Task: estimate the r²SCAN+rVV10+SOC result for a (110)-oriented surface of tetragonal SrPtAs [I41md, tetragonal] (film thickness 13.6 Å).
Answer: density of states N(E) averaged over approximately E_F ± 0.2 eV 0.459 states/eV per atom

Task: estimate the r2SCAN meta-GGA result for cubic FeCoGaSi [F-43m, cubic].
Answer: density of states N(E) averaged over approximately E_F ± 0.2 eV 0.545 states/eV per atom, average band velocity magnitude at E_F 2.095 10⁵ m/s, Voigt–Reuss–Hill shear modulus 106.4 GPa, E_VRH 277.6 GPa, stiffness matrix element C11 359.2 GPa and stiffness matrix element C12 175.1 GPa

Q: What does r2SCAN meta-GGA give for a (110)-oriented surface of orthorhombic MoPd2 [Cmcm, orthorhombic] (film thickness 8.3 Å)?
A: The density of states N(E) averaged over approximately E_F ± 0.2 eV is 0.964 states/eV per atom.

Task: estimate the r²SCAN+SOC result for a (10-10)-oriented surface of hexagonal Hf2AlB6 [P6/mmm, hexagonal] (film thickness 13.9 Å).
Answer: density of states N(E) averaged over approximately E_F ± 0.2 eV 0.275 states/eV per atom